Computed values

Compound	System	Functional	Remark	Result
low-density amorphous InGaZnO4 (5.53 g/cm³)	O atom (bonded to 2 In and 2 Zn; 2.74 Å from the defect) at an O vacancy holding one H (charge -1; as H on metal; the missing O was bonded to 3 In and 1 Zn; nearest metals Zn at 2.1 Å, In at 2.3 Å, In at 2.5 Å, In at 2.5 Å and In at 2.8 Å)	r²SCAN	such values missed their lab check; a learned potential made the glass; it may ionize in a larger cell; metals trap two of the electrons, and in HSE06 such forms are almost never as stable as charge +1; the sign means little, as η is near 1	¹⁷O quadrupole coupling constant (C_Q) 1.22 MHz; η_Q 0.94
amorphous Ga-Zn oxide (Ga:Zn = 2:1)	O atom (bonded to 2 Ga and 1 Zn; 2.57 Å from the defect) at an O vacancy holding two H (charge 0; as two H on metals; the missing O was bonded to 2 Ga and 1 Zn; nearest metals Ga at 1.7 Å, Zn at 1.8 Å, Ga at 2.1 Å, Ga at 3.0 Å and Ga at 3.3 Å)	HSE06 on r2SCAN geometries	such values missed their lab check; a learned potential made the glass	¹⁷O quadrupole coupling constant (C_Q) 5.63 MHz
In2O3 in the amorphous state	O atom (bonded to 4 In at 2.02 to 2.33 Å), non-defective cell, melt-quench realization 5	LAK on r2SCAN geometries	such values missed their lab check; a learned potential made the glass; the sign means little, as η is near 1	¹⁷O quadrupole coupling constant (C_Q) 1.77 MHz
amorphous In-Ga oxide (In:Ga = 1:5)	O atom (bonded to 4 Ga; 3.86 Å from the defect) at interstitial H (charge -1; as H on metal; nearest metals Ga at 1.5 Å, Ga at 2.7 Å, Ga at 2.8 Å, Ga at 2.9 Å and Ga at 3.1 Å)	LAK on r2SCAN geometries	such values missed their lab check; a learned potential made the glass; usually not the lowest form at this charge	¹⁷O quadrupole coupling constant (C_Q) 2.45 MHz
amorphous In-Zn-O with In:Zn = 1:5	O atom (bonded to 4 Zn at 1.96 to 2.08 Å), non-defective cell, melt-quench realization 3	LAK on r2SCAN geometries	such values missed their lab check; a learned potential made the glass	¹⁷O quadrupole coupling constant (C_Q) -3.09 MHz
amorphous In-Ga-O with In:Ga = 3:1	O atom (bonded to 3 In at 2.11 to 2.14 Å), non-defective cell, melt-quench realization 5	r2SCAN with semicore states	such values missed their lab check; a learned potential made the glass	¹⁷O quadrupole coupling constant (C_Q) 4.22 MHz
amorphous In-Ga oxide (In:Ga = 2:1)	O atom (bonded to 2 In and 1 Ga at 1.88 to 2.55 Å), defect-free, quenched sample 8	LAK on r2SCAN geometries	such values missed their lab check; a learned potential made the glass	¹⁷O quadrupole coupling constant (C_Q) -4.78 MHz
amorphous Ga-Zn-O with Ga:Zn = 5:1	O atom (bonded to 3 Ga and 1 Zn; to 3 Ga without the defect; 3.33 Å from the defect) at an O vacancy (charge 0; the missing O was bonded to 3 Ga; nearest metals Ga at 1.2 Å, Ga at 1.7 Å, Ga at 2.6 Å, Ga at 3.1 Å and Ga at 3.1 Å)	LAK on r2SCAN geometries	such values missed their lab check; a learned potential made the glass; includes a lasting rearrangement of the glass; the sign means little, as η is near 1	¹⁷O quadrupole coupling constant (C_Q) -3.55 MHz